Simulation summary

Mg2AlGa3O8 (space group R-3m) by GGA-PBEsol -> εs 10